DFT results

Compound, Symmetry, System, Method, Remark, Defect formation enthalpy ΔH_f [eV]
Ga3ZnLa, No. 2, "point defect La_Zn×, 30-atom supercell, referenced to the pure elements", DFT (r2SCAN), -, 0.2
PtGeTe, Pca21, "neutral Pt-on-Ge antisite, 24-atom cell, from the pure elements", DFT (r2SCAN), -, 2.1
Sn2GeSiO8, No. 44, "point defect F_i×, 36-atom supercell, referenced to the pure elements", DFT-PBEsol, -, 1.5
Mg3Ga13, Amm2, "neutral Ga vacancy (site 1 of 7), 32-atom cell, Mg-rich", DFT (LDA), doubtful: it includes the strain energy of another functional's geometry, 0.5
Cu4LaP3, No. 123, "point defect v_Cu×, 32-atom supercell, referenced to the pure elements", hybrid DFT (HSE06), doubtful: it includes the strain energy of another functional's geometry, 1.1
Ga2Rh4La3, No. 12, "point defect Rh_Ga×, 27-atom supercell, referenced to the pure elements", MACE-MPA-0 (machine-learned potential), -, 1.1
GeO2, Ima2, "neutral Cu interstitial, 36-atom cell, Ge-rich", DFT (LDA), doubtful: it includes the strain energy of another functional's geometry, 1.9
SnGeSi6, Pmm2, "neutral Ge vacancy, 32-atom cell, from the pure elements", DFT (r2SCAN), -, 3.7
SiGe, No. 146, "point defect v_Ge× (next to 2 Ge and 2 Si), 32-atom simulation cell, Ge-rich chemical potentials", r2SCAN+rVV10, -, 1.8
Ge7S2Se2Te3, No. 8, "point defect Ge_Te× (site 2 of 3), 56-atom supercell, referenced to the pure elements", hybrid DFT (HSE06), doubtful: it includes the strain energy of another functional's geometry, 1.4
PdCoSb2, No. 164, "point defect O_i×, 36-atom supercell, referenced to the pure elements", hybrid DFT (HSE06), doubtful: it includes the strain energy of another functional's geometry, 1.0
Cu3Zr, No. 12, "point defect v_Cu× (site 2 of 3), 36-atom simulation cell, Zr-rich chemical potentials", DFT-PBEsol, -, 1.1
AlIn6As5Sb2, No. 1, "point defect In_i×, 28-atom supercell, referenced to the pure elements", DFT (r2SCAN), doubtful, 2.8
Sn2Si3C2Ge3, No. 5, "point defect Ge_C×, 30-atom supercell, referenced to the pure elements", hybrid DFT (HSE06), doubtful: it includes the strain energy of another functional's geometry, -0.4
Pt5SSe9, No. 156, "point defect v_Se× (site 2 of 9), 60-atom supercell, referenced to the pure elements", rVV10, -, 1.7
Rh6In3B2Sn2, No. 189, "point defect Sn_In×, 26-atom supercell, referenced to the pure elements", MS-B86bl, doubtful: it includes the strain energy of another functional's geometry, -0.5
Mg2HfO4, I41/amd, "neutral Mg-on-Hf antisite, 28-atom cell, from the pure elements", DFT (r2SCAN), doubtful: two programs disagree under PBEsol, 8.2
Pd6MoMg, No. 123, "point defect v_Pd× (next to 2 Mg, 2 Mo and 8 Pd), 32-atom supercell, referenced to the pure elements", DFT-PBEsol, -, 2.1
MnKF2Cl2, No. 12, "point defect v_F×, 24-atom supercell, referenced to the pure elements", vdW-DF-C09, not the ground state; doubtful: it includes the strain energy of another functional's geometry, 3.8
Ti5Ge3, No. 69, "point defect v_Ti× (14-fold site), 32-atom simulation cell, Ti-rich chemical potentials", DFT-PBEsol, -, 2.6
In2Au4Sb, No. 11, "point defect In_Au× (10-fold site), 28-atom supercell, referenced to the pure elements", DFT (r2SCAN), -, 0.0
PdCoZr4, No. 124, "point defect Zr_Pd×, 24-atom supercell, referenced to the pure elements", optPBE-vdW, doubtful: it includes the strain energy of another functional's geometry, 2.5
KLi6TaO6, R-3m, "neutral K vacancy, 56-atom cell, from the pure elements", MS-PBEl, doubtful: it includes the strain energy of another functional's geometry, 2.9
Zr2TiSn, P4/mmm, "neutral Ti vacancy, 32-atom cell, from the pure elements", rMS-RPBEl, doubtful: it includes the strain energy of another functional's geometry, 1.4
AlZnPdTi, No. 216, "point defect v_Al×, 32-atom supercell, referenced to the pure elements", r2SCAN+SOC, -, 1.5
W3MoSe3Te5, Cm, "neutral Te vacancy (site 2 of 5), 24-atom cell, from the pure elements", rVV10, -, 2.4
ZnBa2Si3, No. 69, "point defect v_Ba× (next to 8 Si and 4 Zn), 24-atom supercell, referenced to the pure elements", r2SCAN+SOC, -, 2.4
Au9PdPt2, No. 123, "point defect Au_Pt×, 24-atom supercell, referenced to the pure elements", DFT (r2SCAN), -, -0.3
AlGa2Hf2, No. 127, "point defect v_Al×, 40-atom supercell, referenced to the pure elements", hybrid DFT (HSE06), doubtful: it includes the strain energy of another functional's geometry, 2.0
SrB2NbO6, No. 148, "point defect v_B×, 30-atom supercell, referenced to the pure elements", DFT (r2SCAN), -, -1.1
Tl2PdF5, No. 123, "point defect v_F× (1-fold site), 32-atom supercell, referenced to the pure elements", DFT (r2SCAN), doubtful, 3.0
V3Ti4C2N5, No. 2, "point defect Va_V× (next to 2 C and 4 N), 28-atom supercell, referenced to the pure elements", PET-MAD-S 1.6 (machine-learned potential), -, 2.7